Simulation summary

When Sr3Ga2P4 [C2/c] is calculated with HSE06, the magnetic moment is 0.00 μB/atom.